DFT results

[r²SCAN on r²SCAN+rVV10 geometries] amorphous SiO2 surface at a coverage of 4.1 OH per nm², Si atom (bonded to 2 F, and to O of the surface) of intact adsorbed SiF2, coverage 0.69 per nm² (remark: one small patch, and a learned potential made the glass; the surface is metastable, as it has a lower form; at best metastable, as a reacted form is lower): ground-state q_Bader(Si) = 1.73 e, final-state partial charge on Si from Bader analysis, including the charge of the core hole = 2.17 e, screening electrons gained by the adsorbate with the core hole (Bader count, which overstates charge transfer) = 0.24
[r²SCAN on r²SCAN+rVV10 geometries] bare Si(100) in the p(2×2) buckled-dimer reconstruction, surface Si atom (bonded to 3 Si, and to Si of the adsorbate; 0.3 Å below the adsorbate-free surface's top heavy atom) beside reacted SiCl4 (split into Cl3Si (on Si) and Cl (on Si)), coverage 0.85 per nm² (remark: other products may be lower): ground-state q_Bader(Si) = 0.44 e, final-state partial charge on Si from Bader analysis, including the charge of the core hole = -1.46 e
[r²SCAN on r²SCAN+rVV10 geometries] pristine CoSi2(111) terminated by a complete Si–Co–Si triple layer, surface Si atom (bonded to 3 Co and 3 Si, and to Ta of the adsorbate; level with the adsorbate-free surface's top heavy atom) beside intact adsorbed TaCl5, coverage 0.91 per nm² (remark: at best metastable, as a reacted form is lower): ground-state q_Bader(Si) = 0.53 e, final-state partial charge on Si from Bader analysis, including the charge of the core hole = -0.37 e
[r²SCAN on r²SCAN+rVV10 geometries] bare β-Si3N4(0001), surface Si atom (bonded to 3 N, and to C of the adsorbate; 0.3 Å below the adsorbate-free surface's top heavy atom; one of 2 alike) beside intact adsorbed pyridine, coverage 0.67 per nm² (remark: the surface is metastable, as it has a lower form): ground-state q_Bader(Si) = 2.97 e, final-state partial charge on Si from Bader analysis, including the charge of the core hole = 2.63 e, full span of initial-state Si 2p3/2 XPS shifts within the set of like atoms (highest − lowest) = 0.07 eV
[r2SCAN] 4H-SiC in P63mc, F on C's site next to interstitial F, 4H polytype, charge +2, on the C site with 4 Si at 1.89 Å: Si Bader charge averaged over 4 atoms located 2.2 Å from the center of the defect = 2.80 e, C Bader charge averaged over 4 atoms located 3.0 Å from the center of the defect = -2.71 e, Bader charge on a single Si atom at 3.1 Å from the defect centre = 2.73 e, Bader charge on a single C atom at 3.1 Å from the defect centre = -2.73 e, C Bader charge averaged over 7 atoms located 3.2 Å from the center of the defect = -2.73 e, Bader charge on a single Si atom at 3.7 Å from the defect centre = 2.73 e